Calculated properties

DFT-PBE gives a 2D sheet of Sb<sub>4</sub>S<sub>3</sub>Te<sub>3</sub> (in-plane ε<sub>xx</sub> = ε<sub>yy</sub> = +0.5%) an average distance from each atom to its closest neighbor of 2.729 Å, a z<sub>max</sub> − z<sub>min</sub> of the atomic positions of 7.400 Å, a minimum first-shell distance around Sb of 2.516 Å and a first-shell Sb bond distance (max.) of 3.226 Å. DFT-PBE predicts that In3N2As (Imm2) has an electronic DOS in a window of about ±0.2 eV centered on the Fermi energy of 0.089 states/eV per atom.